DFT-PBEsol predicts that Co8 Pt3 [No. 12] has a formation energy of -0.04 eV/atom.

DFT-PBEsol predicts that MgCd2ZnO4 [Cmmm] has a formation energy of -1.48 eV/atom.

DFT-r2SCAN gives Al7 As5 Sb2 [No. 44] a formation energy of -0.50 eV/atom.

r2SCAN+D4 gives In2 S4 Te1 [No. 12] (remark: doubtful: it includes the strain energy of another functional's geometry) a formation energy of -0.51 eV/atom.